NaTlBr3 (space group C2/c); r2SCAN+rVV10; calculated VBM–CBM gap: 1.54 eV